| compound | space group | system | theory | remark | isotropic ¹³C hyperfine coupling a [MHz] | axial ¹³C hyperfine coupling b (A∥ = a + 2b) [MHz] | net spin on the atom (in its Voronoi cell) [electrons] |
|---|---|---|---|---|---|---|---|
| 4H-SiC | P63mc | Be on Si's site next to Mg on Si's site, 4H polytype, charge -1, spin 1/2, on the hexagonal site of Si and the hexagonal site of Si, about C1 symmetry, nucleus: C with 3 Si at 1.85 to 1.87 Å and 1 Mg at 2.17 Å, with the most spin | DD-PBE0 on HSE06 geometries | may be spin-contaminated | 37.5 | 45.6 | 0.475 |
| cubic diamond (carbon) | - | Se_{C} defect, charge +1, spin 1/2, about Cs symmetry, nucleus: C with 4 C at 1.54 to 1.57 Å, 2.93 Å from the atom with the most spin | DD-PBE0 on HSE06 geometries | - | 35.8 | 0.97 | 0.012 |